| Crystal | Space group | Theory | Remark | ΔE$_{mix}$ vs. Cmc21 As$_{2}$OS$_{2}$ and Cmc21 Sb$_{2}$OS$_{2}$ [meV atom⁻¹] |
|---|---|---|---|---|
| SbAsOS$_{2}$ | Cmc2$_{1}$ | r2SCAN+D3(BJ) | doubtful: the cell and its end members may not have kept one structure | 14.24 |